formula & space group & system & theory & cubic forces at classical thermal displacements percent of harmonic & four phonon percent of heat carrying phonons scattering & tunnelling percent of conductivity \\
\hline
GaBe$_{2}$CuSe$_{4}$ & I$\bar{4}$2m & at 300 K & DFT-r2SCAN & 18 & 9 & 1 \\
Cr$_{2}$SeS$_{3}$ & P3m1 & at 300 K & r²SCAN+rVV10 & 14 & 3 & 0.00 \\